DFT results

the aqueous cleavage of the In-O bond of In(OH)2(H2O)-OSi(OH)3 (a cluster model of a silicate of In) by F⁻, 3 further explicit waters, etchant at 1 mol/L, a path on which the metal first binds the new group | B3LYP-D4/C-PCM (remark: this method missed its lab check; the metal has fewer neighbors than in many solids, so may react far more easily than its film; the metal may hold too few waters; ωB97M-V's barriers on metals are below measured ones; forms with a further bridge, which can be much lower, were left out) | Gibbs energy rise at 25 °C (between the two points that set ωB97M-V's barrier) 23.6 kJ/mol
AlCu$_3$ (Pmmn), single Cu self-diffusion hop by the vacancy mechanism, 2.57 Å hop from Cu 2b to Cu 4e, jump vector (-0.5, -0.25, 0.17) in fractional coordinates, a < b | RPBE (remark: not checked against measurements) | energy barrier 0.70 eV | energy barrier of the reverse jump 0.74 eV
(0001)-oriented wurtzite-type GaN between Re(0001) electrodes at zero bias, 8 cation planes thick, hcp Re strained to fit the film, abrupt single-domain model, planes counted from the interface that the polarization points away from | r2SCAN+rVV10 (remark: not checked against measurements) | out-of-plane polar cation-anion offset in cation plane 1 0.68 Å | out-of-plane polar cation-anion offset in cation plane 2 0.65 Å | out-of-plane polar cation-anion offset in cation plane 3 0.65 Å | out-of-plane polar cation-anion offset in cation plane 4 0.65 Å | out-of-plane polar cation-anion offset in cation plane 5 0.65 Å | out-of-plane polar cation-anion offset in cation plane 6 0.65 Å
β-Ga$_2$O$_3$(010) slab with a fluorinated surface holding 11.6 F per nm², ligand transfer F* + BCl3 → Cl* + BFCl2, which hands Cl to a top Ga atom (originally bonded to 3 F and 2 O; already with 2 Cl in place of as many F), surface unit cell of 1.37 nm² | r2SCAN+rVV10 (remark: the surface is metastable, as it has a lower form) | zero-point correction to the adsorption energy before reaction 0.04 eV